Ra<sub>5</sub>Ni<sub>5</sub>F<sub>29</sub> (P1, No. 1)
functional: r2SCAN+U
theoretical bandgap: 1.90 eV

CsBiO<sub>2</sub> (C2/c, No. 15)
functional: G0W0 with spin-orbit coupling
theoretical bandgap: 3.97 eV

La5CoGe3 (P63/mcm)
functional: r²SCAN
magnetic moment per atom: 0.00 μB per atom

BaZrBi (I4/mmm, No. 139)
functional: r²SCAN
theoretical density: 6.36 g/cc
energy relative to competing phases: 176 meV atom⁻¹
energy of cohesion: 3.96 eV per atom
DOS at the Fermi level: 0.82 per eV per atom

Au<sub>4</sub>In<sub>3</sub>Sn<sub>3</sub> (P3m1, No. 156)
functional: r²SCAN
magnetic moment per atom: 0.00 μB per atom

Cs<sub>2</sub>LiAuCl<sub>6</sub> (I4/mmm, No. 139)
functional: r2SCAN+rVV10
volume per atom: 27.8 Å^3/atom

Co<sub>2</sub>O(PO<sub>4</sub>) (I4<sub>1</sub>/amd, No. 141)
functional: r2SCAN+U
volume per atom: 10.8 Å^3/atom

BaCdS<sub>2</sub> (P3m1, No. 156)
functional: r²SCAN
magnetic moment per atom: 0.00 μB per atom

CsGaI4 (Pnma)
functional: HSEsol
magnetic moment per atom: 0.00 μB per atom

KBS<sub>2</sub> (C2/c, No. 15)
functional: r2SCAN+rVV10, harmonic
r2SCAN frequency of the lowest optical mode at Γ (negative values denote imaginary frequencies): 40 cm^-1
r2SCAN wavenumber of the highest optical mode at Γ excluding the non-analytical term: 774 cm^-1
min. cell-doubling phonon freq. (r2SCAN, imaginary as negative): 40 cm^-1
r2SCAN most negative phonon frequency (0 if no imaginary modes): 0 cm^-1
highest phonon frequency calculated with r2SCAN: 786 cm^-1
phonon DOS centroid (r2SCAN): 297 cm^-1

double perovskite Nd2NiRuO6
functional: r2SCAN+U
theoretical density: 7.50 g/cc
energy relative to competing phases: -8 meV atom⁻¹

Fr<sub>2</sub>MgI<sub>4</sub> (I4/mmm, No. 139)
functional: r2SCAN+rVV10
theoretical bandgap: 3.21 eV

Mg<sub>3</sub>CrSe<sub>4</sub> (Pm-3m, No. 221)
functional: r²SCAN
magnetic moment per atom: 0.50 μB per atom

Li<sub>2</sub>BeGeO<sub>4</sub> (Pc, No. 7)
functional: r²SCAN
theoretical density: 3.55 g/cc
energy relative to competing phases: -26 meV atom⁻¹
energy of cohesion: 5.14 eV per atom

ZrTeSe (P3m1, No. 156)
functional: r2SCAN+rVV10
E<sub>form</sub>: -1.31 eV per atom

Ta<sub>5</sub>GeC<sub>4</sub> (P-6m2, No. 187)
functional: r²SCAN
volume per atom: 12.3 Å^3/atom